First-principles data

BaZn₃Ga (I4mm) | PET-OMAD-S (machine-learned potential) | Voigt–Reuss–Hill shear modulus: 21.63 GPa | isotropic Young's modulus in the Voigt–Reuss–Hill (VRH) scheme: 56.54 GPa | elastic constant C11: 89.24 GPa | elastic constant C12: 16.93 GPa | elastic constant C13: 41.64 GPa | elastic constant C33: 60.59 GPa
LiAgCl₂ (I-42d) | r2SCAN | average volume per atom: 23.2 Å³ per atom
Se (P3₂21) | HSE06+D3 | ρ: 4.210 g cm⁻³ | ⟨dNN⟩: 2.333 angstrom | a-axis length: 8.187 angstrom | c-axis lattice parameter: 4.829 angstrom | mean bond length between the Se site and its 2 nearest neighbours: 2.333 angstrom [lab value: Se (granular): density = 4.8 g/cm³]
Zr4Ta4CuAu3 (I4mm) | EAM (force field) (remark: doubtful: it relaxed to a cell whose proportions differ from the given one's by over 8%) | elastic constant C44: 56.81 GPa | Hill-averaged Poisson ratio: 0.369 | vL (polycrystal): 3.962 km s⁻¹ | polycrystalline shear wave velocity: 1.807 km s⁻¹ | θD from the mean sound velocity: 226.0 K
CaNiSn₃ (I4mm) | HSE06 | computed E_gap: 0.00 eV
Nb4AsP3 (Pmm2) | HSE06 | lowest zone-centre optic mode frequency (negative when imaginary): 90.20 cm⁻¹
AgHgBiF6 (P3) | PBEsol | K0: 96 GPa
CuGaSn (F-43m) | r²SCAN+rVV10 | average volume per atom: 18.6 Å³ per atom
Rb₂TaCl₃F (Immm) | MACE-MPA-0 (machine-learned potential) (remark: doubtful: it relaxed to a cell whose proportions differ from the given one's by over 8%) | Voigt–Reuss–Hill shear modulus: 8.51 GPa | isotropic Young's modulus in the Voigt–Reuss–Hill (VRH) scheme: 22.16 GPa | Hill-averaged Poisson ratio: 0.301 | vL (polycrystal): 2.671 km s⁻¹ | polycrystalline shear wave velocity: 1.424 km s⁻¹ | θD from the mean sound velocity: 157.9 K
InCl (Cmcm), +1.5% biaxial strain parallel to (001) | PBEsol (remark: doubtful: two programs disagree under PBEsol) | static k value: 44.4
BaPdAgGa (R3m) | TPSS | E_form: -0.43 eV per atom
SrPdCl₆ (R-3) | N12 | lowest zone-centre optic mode frequency (negative when imaginary): 73.79 cm⁻¹ | average high-frequency dielectric constant: 4.353 | n∞ (orientational average): 2.086
ZrW₂Mo₅ (I4/mmm) | HSE06 | E_form: 0.01 eV per atom
CaNiSi₂ (R3m) | PBEsol | density of states within about 0.2 eV of the Fermi energy: 0.377 states/eV per atom | average Fermi velocity: 4.697 10⁵ m/s | Voigt–Reuss–Hill shear modulus: 47.88 GPa | isotropic Young's modulus in the Voigt–Reuss–Hill (VRH) scheme: 121.9 GPa | elastic constant C11: 196.6 GPa | elastic constant C12: 86.13 GPa
RuSi₄P₄ (P1) | PBEsol | lowest zone-centre optic mode frequency (negative when imaginary): 186.7 cm⁻¹
TiV₂MoO₆ (R3), ε_biax = +2.4% in the (11-20) plane, all other strains zero | MS-B86bl | net spin moment: 0.51 Bohr magnetons per atom